First-principles data

Formula	Case	Theory	Remark	Result
the aqueous cleavage of the Si-O bond of SiF3-OSi(CH3)3 (a cluster model of a silylated oxide or low-k film) by H3PO4	3 further explicit waters, etchant at 1 mol/L, associative path	r²SCAN-D4/SMD//B3LYP-D4	this method missed its lab check	ΔG‡ of TS4 (Si–O bond scission) measured from the separated reactants at 25 °C 49.7 kJ/mol; free energy of the product complex with respect to the isolated reactants at 25 °C 30.6 kJ/mol
Si–O bond cleavage in SiF3-OSi(OH)2F (a cluster model of SiO2) by OH⁻ in aqueous solution	3 further explicit waters, etchant at 1 mol/L, associative path	PBE0-D3(BJ)/SMD//B3LYP-D4	this method missed its lab check	Gibbs energy of the fourth transition state relative to the separated reactants (Si-O breaks and 3 H transfers, 25 °C) -21.9 kJ/mol; free energy of the product complex with respect to the isolated reactants at 25 °C -84.7 kJ/mol
F⁻-induced Si–O bond scission in the SiO2 model cluster SiF3-OSi(OH)3 in water	3 further explicit waters, etchant at 1 mol/L, associative path	ωB97M-V/SMD//B3LYP-D4	this method missed its lab check	ΔG‡ of TS4 (Si–O bond scission) measured from the separated reactants at 25 °C -12.9 kJ/mol; free energy of the product complex with respect to the isolated reactants at 25 °C -30.5 kJ/mol
H2PO4⁻-assisted hydrolysis of the Si–O bond in Si(OH)F2-OSiH3 (SiO2 cluster model) in aqueous solution	3 further explicit waters, etchant at 1 mol/L, associative path	r²SCAN-D4/SMD//B3LYP-D4	this method missed its lab check	ΔG‡ of TS4 (Si–O bond scission) measured from the separated reactants at 25 °C 31.2 kJ/mol; free energy of the product complex with respect to the isolated reactants at 25 °C -3.2 kJ/mol
the aqueous cleavage of the Si-O bond of Si(OH)3-OAs(OH)2 (a cluster model of arsenic-doped oxide) by HF with H3O⁺	3 further explicit waters, etchant at 1 mol/L, its parts already together, associative path	PBE0-D3(BJ)/SMD//B3LYP-D4	this method missed its lab check	ΔG‡ of TS4 (Si–O bond scission) measured from the separated reactants at 25 °C 24.8 kJ/mol; free energy of the product complex with respect to the isolated reactants at 25 °C -14.4 kJ/mol
breaking of the Si-N bond by F⁻(aq) in silicon nitride modeled as the cluster SiF3-NHSiH3	3 further explicit waters, etchant at 1 mol/L, associative path	ωB97M-V/C-PCM//B3LYP-D4	this method missed its lab check	ΔG‡ of TS4 (Si–N bond scission) measured from the separated reactants at 25 °C -40.4 kJ/mol; free energy of the product complex with respect to the isolated reactants at 25 °C -59.1 kJ/mol
the aqueous cleavage of the Si-N bond of Si(NH2)2F-NHSiH3 (a cluster model of silicon nitride) by HF	4 further explicit waters, etchant at 1 mol/L, associative path	LC-ωPBE-D3(BJ)/SMD//B3LYP-D4	this method missed its lab check; in ωB97M-V/SMD it lies below a neighboring minimum, so is no barrier from that side	Gibbs free energy of the fourth transition state (H transfer) relative to the separated reactants at 25 °C -48.6 kJ/mol
Si–Sn bond cleavage in SiF3-SnH3 (a cluster model of SiGeSn) by OH⁻ in aqueous solution	3 further explicit waters, etchant at 1 mol/L, associative path	PBE0-D3(BJ)/SMD//B3LYP-D4	this method missed its lab check; in ωB97M-V/SMD it lies below a neighboring minimum, so is no barrier from that side	Gibbs free energy of the fourth transition state (H transfer) relative to the separated reactants at 25 °C -67.8 kJ/mol
the aqueous cleavage of the Ta-O bond of TaO(OH)2-OTaO(OH)2 (a cluster model of Ta2O5) by two HF	3 further explicit waters, etchant at 1 mol/L, its parts already together, a path on which the metal first binds the new group	r²SCAN-D4/SMD//B3LYP-D4	this method missed its lab check; includes the metal's uptake of water; the metal may hold too few waters; forms with a further bridge, which can be much lower, were left out	ΔG‡ of TS4 measured from the separated reactants at 25 °C (step with 2 H transfers) -100.7 kJ/mol; Gibbs energy of the fourth intermediate relative to the separated reactants (with the bond whole and a new group other than water on the metal, 25 °C) -146.1 kJ/mol; G_rel of the fifth TS (2 H transfers) at 25 °C, referenced to the free reactants -106.6 kJ/mol; Gibbs energy of the fifth intermediate relative to the separated reactants (with the bond whole and a new group other than water on the metal, 25 °C) -108.0 kJ/mol; free energy of the product complex with respect to the isolated reactants at 25 °C -138.9 kJ/mol
the aqueous cleavage of the Si-O bond of SiF3-OSi(NH2)3 (a cluster model of silicon oxynitride) by F⁻	3 further explicit waters, etchant at 1 mol/L, associative path	LC-ωPBE-D3(BJ)/SMD//B3LYP-D4	this method missed its lab check	ΔG‡ of TS4 (Si–O bond scission) measured from the separated reactants at 25 °C 22.3 kJ/mol; free energy of the product complex with respect to the isolated reactants at 25 °C -10.7 kJ/mol
aqueous reaction Si(NH2)2(OH)-OSiH3 + H3O⁺ (acid hydrolysis of the Si-O bond, silicon oxynitride cluster model)	3 further explicit waters, etchant at 1 mol/L, associative path	ωB97M-V/C-PCM//B3LYP-D4	this method missed its lab check	relative Gibbs energy of TS4 (Si-O bond forming, 25 °C, separated reactants = 0) -33.1 kJ/mol; free energy of the adduct INT4 relative to the isolated reactants at 25 °C -43.8 kJ/mol; G_rel of the fifth TS (3 H transfers) at 25 °C, referenced to the free reactants -6.7 kJ/mol; Gibbs free energy at 25 °C of adduct intermediate Int5 referenced to the infinitely separated reactants -25.3 kJ/mol; Gibbs free energy of TS6 (Si-O bond cleavage) relative to the separated reactants at 25 °C -18.4 kJ/mol; free energy of the product complex with respect to the isolated reactants at 25 °C -60.3 kJ/mol
oxidative attack of aqueous H2O2, accompanied by the H3O⁺ ion, on the In–P bond of the In(OH)2(H2O)-PH2 cluster representing InP	3 further explicit waters, etchant at 1 mol/L, its parts already together, multistep oxidation	PBE0-D3(BJ)/SMD//B3LYP-D4	this method missed its lab check; includes the metal's uptake of water; the metal may hold too few waters	ΔG‡ of TS4 (In–P bond scission) measured from the separated reactants at 25 °C -317.9 kJ/mol; free energy of the product complex with respect to the isolated reactants at 25 °C -357.8 kJ/mol